With r2SCAN meta-GGA, we obtain for a neutral H interstitial in SrZrCu10 (space group Pmmm) (24-atom cell) a density of states within about 0.4 eV of the Fermi level of 0.468 states/eV per atom.

With DFT (PBEsol), we obtain for HfZrSbAs (space group P$\bar{6}$m2, hexagonal) a bulk modulus of 120 GPa.

With MS-B86bl, we obtain for ScAlGe (space group P4/nmm) a density of states within about 0.4 eV of the Fermi level of 0.488 states/eV per atom.

Calculations on the (11-20) surface of TiNiAl2 (space group P3m1) (5.6 Å film) with PET-OMat-S (machine-learned potential) yield a surface energy of 1.34 J/m².

With r2SCAN meta-GGA, we obtain for Ti$_{5}$MoN$_{6}$ (space group I4/mmm, tetragonal) a volume of 11.6 Å³ per atom.

Calculations on a 2D slab of Bi$_{3}$S$_{4}$ (space group R$\bar{3}$m, rhombohedral) (2L) with rVV10 yield a cleavage energy of 0.36 J/m².

With PET-MAD-S 1.6 (machine-learned potential), we obtain for BaPbCr$_{2}$O$_{8}$ (space group I$\bar{4}$, tetragonal) a volume of 14.8 Å³ per atom.

With DFT (PBEsol), we obtain for the neutral Cu$_\text{i}$ defect in CaInAlF$_{6}$ (space group P312, trigonal) (cell size N$_{atoms}$ = 27) a calculated widest gap near the Fermi level of 1.195 eV and a calculated gap between filled and empty levels of 0.264 eV.

With r2SCAN meta-GGA, we obtain for Nb substituting for Mg in AlB2-type MgB2 (space group P6/mmm) (12.5% Nb) a lattice constant a of 3.068 Å, a lattice constant c of 3.482 Å, a mean distance from the doped site to its 12 nearest neighbours of 2.469 Å and a change in volume per atom of -0.815 %.

With HSE12s, we obtain for Ba$_{2}$MgCu$_{3}$As$_{4}$ (space group P$\bar{4}$m2, tetragonal) a density of states within about 0.4 eV of the Fermi level of 0.161 states/eV per atom.

Calculations on the (100) surface of Ga2SbS4 (space group I4/m) (10.8 Å film) with rMS-RPBEl (remark: doubtful: it includes the strain energy of another functional's geometry) yield a surface energy of 0.07 J/m².

Calculations on a LaCoGeN(100) slab (space group P4/nmm, tetragonal) (3.8 Å thick layer) with HSE06 hybrid DFT yield a density of states within about 0.2 eV of the Fermi level of 0.240 states/eV per atom, a spin polarisation near the Fermi level of 60.85 % and a largest spin moment on one atom of 1.932 μB.